Simulation summary

MgNa2Si5O12 clinopyroxene, missing Na atom (v_Na), Wyckoff position 2e (0, 0.05, 0.25), at the chemical potential limit most favorable to the defect / r2SCAN with HSE06 band edges (remark: further charges may be stable) / formation energy (EF = Eg/2): 0.12 eV
Ba2Ge (Pnma), interstitial Li, in the growth that favours it most / r2SCAN with HSE06 band edges / formation energy (EF = Eg/2): 0.49 eV
Tm3B5O12 (Pmna), F-on-O substitution (F_O), 4h position, fractional coordinates 0, 0.24, 0.93, optimal growth conditions for forming this defect / r2SCAN with HSE06 band edges / formation energy (EF = Eg/2): 0.31 eV
NiCa4O6 (R-3c), Ca on the Ni site (Ca_Ni), μi fixed by the host's decomposition phases / r2SCAN with HSE06 band edges (remark: further charges may be stable) / formation energy (EF = Eg/2): 4.45 eV